Calculated properties

Q: What does PET-OMAD-S (machine-learned potential) give for orthorhombic ordered AlP0.5As0.5 [Ima2]?
A: The shear modulus (Hill average) is 38.52 GPa, the Young's modulus (Hill average) is 98.85 GPa, the highest zone-centre vibration of the computed cell is 409.8 cm⁻¹ and the energy relative to the P-4m2 order is 0.710 meV/atom.